Computed values

Compound & System & Method & Remark & Result \\
\hline
thermal ALD of Ru on Ru(0001) from Ru(cymene)(tmm), then O2, then H2 & doses: 10 Pa for 2 s then 100 Pa for 10 s then 100 Pa for 10 s, with 5 s purges, cymene: p-cymene, tmm: trimethylenemethane & a mean-field microkinetic model on RPBE//rev-vdW-DF2 (worse than guessing on published processes) & this model missed its lab check; the model has no sink for the precursor's carbon, so any that stays limits growth; etching; that may be false, as this functional puts deposition too far uphill; etching may be this functional's error & net Ru growth per cycle (400 °C) -1.1 atoms/nm² \\
thermal ALD of RuSi on Ru/Si-terminated CsCl-type RuSi(110) from Ru(EtCp)2, then SiCl4, then H2 & doses: 10 Pa for 2 s then 100 Pa for 10 s then 100 Pa for 10 s, with 5 s purges & a mean-field microkinetic model on RPBE//rev-vdW-DF2 (worse than guessing on published processes) & this model missed its lab check; growth from the precursor alone may be false; the model has no sink for the precursor's carbon, so any that stays limits growth; some by-products' volatility is assumed; no growth of RuSi; that may be false, as this functional puts deposition too far uphill & net Ru growth per cycle (100 °C) 0.00 atoms/nm²; net Si growth per cycle (100 °C) 0.00 atoms/nm²; net Ru growth per cycle (200 °C) 0.00 atoms/nm²; net Si growth per cycle (200 °C) 0.00 atoms/nm²; net Ru growth per cycle (300 °C) 0.00 atoms/nm²; net Si growth per cycle (300 °C) 0.00 atoms/nm² \\